Computed values

formula & symmetry & theory & result \\
\hline
LiRh₂Si₂ & P4/mbm & r²SCAN & silicon electric field gradient (Vzz) -2.64 ×10²¹ V/m²; electric field gradient asymmetry η at the silicon nucleus 0.59 \\
NaAgO & I4/mmm & r²SCAN & sodium electric field gradient (Vzz) -1.82 ×10²¹ V/m²; electric field gradient asymmetry η at the sodium nucleus 0.56; unsigned quadrupole coupling constant (QCC) of Na 4.58 MHz; highest NQR transition frequency for Na 2.41 MHz; silver electric field gradient (Vzz) -20.9 ×10²¹ V/m²; electric field gradient asymmetry η at the silver nucleus 0.13 \\
Zr₆FeS₂ & Pnnm & r²SCAN & iron electric field gradient (Vzz) 6.32 ×10²¹ V/m²; electric field gradient asymmetry η at the iron nucleus 0.11 \\
ScOsGe & P6̄2m & r²SCAN & scandium electric field gradient (Vzz) -1.71 ×10²¹ V/m²; electric field gradient asymmetry η at the scandium nucleus 0.74; unsigned quadrupole coupling constant (QCC) of Sc 9.09 MHz; highest NQR transition frequency for Sc 1.84 MHz \\
ZrIn2 & I41/amd & r²SCAN & zirconium electric field gradient (Vzz) -2.41 ×10²¹ V/m²; electric field gradient asymmetry η at the zirconium nucleus 0.75; unsigned quadrupole coupling constant (QCC) of Zr 10.2 MHz; highest NQR transition frequency for Zr 2.82 MHz \\
P4O7Se & P-1 & r²SCAN+rVV10 & selenium electric field gradient (Vzz) 47.4 ×10²¹ V/m²; electric field gradient asymmetry η at the selenium nucleus 0.09 \\
MgIrIn & Fddd & r²SCAN & magnesium electric field gradient (Vzz) 3.41 ×10²¹ V/m²; electric field gradient asymmetry η at the magnesium nucleus 0.98; unsigned quadrupole coupling constant (QCC) of Mg 16.4 MHz; highest NQR transition frequency for Mg 4.36 MHz; indium electric field gradient (Vzz) -25.0 ×10²¹ V/m²; electric field gradient asymmetry η at the indium nucleus 0.82 \\
Co5Ni6Pd & Cmmm & r²SCAN & palladium electric field gradient (Vzz) 0.71 ×10²¹ V/m²; electric field gradient asymmetry η at the palladium nucleus 0.20; unsigned quadrupole coupling constant (QCC) of Pd 11.3 MHz; highest NQR transition frequency for Pd 3.38 MHz \\
Hf₃NiBe₂Al₃ & P6̄2m & r²SCAN & hafnium electric field gradient (Vzz) -16.2 ×10²¹ V/m²; electric field gradient asymmetry η at the hafnium nucleus 0.04; unsigned quadrupole coupling constant (QCC) of Hf 1324 MHz; highest NQR transition frequency for Hf 284 MHz; nickel electric field gradient (Vzz) -2.04 ×10²¹ V/m²; electric field gradient asymmetry η at the nickel nucleus 0.00 \\
ZnFe₂(AsO₄)₂(OH)₂ & P2₁/c & r²SCAN+U & zinc electric field gradient (Vzz) -4.14 ×10²¹ V/m²; electric field gradient asymmetry η at the zinc nucleus 0.50; unsigned quadrupole coupling constant (QCC) of Zn 12.2 MHz; highest NQR transition frequency for Zn 3.50 MHz; iron electric field gradient (Vzz) 2.12 ×10²¹ V/m²; electric field gradient asymmetry η at the iron nucleus 0.55 \\
BaZn5 & Pnma & r²SCAN & barium electric field gradient (Vzz) -8.31 ×10²¹ V/m²; electric field gradient asymmetry η at the barium nucleus 0.55; unsigned quadrupole coupling constant (QCC) of Ba 47.4 MHz; highest NQR transition frequency for Ba 24.8 MHz \\
Ra₂CdSb₂ & Ibam & r²SCAN+rVV10 & radium electric field gradient (Vzz) -7.41 ×10²¹ V/m²; electric field gradient asymmetry η at the radium nucleus 0.88; cadmium electric field gradient (Vzz) 0.74 ×10²¹ V/m²; electric field gradient asymmetry η at the cadmium nucleus 0.22; antimony electric field gradient (Vzz) -14.9 ×10²¹ V/m²; electric field gradient asymmetry η at the antimony nucleus 0.31 \\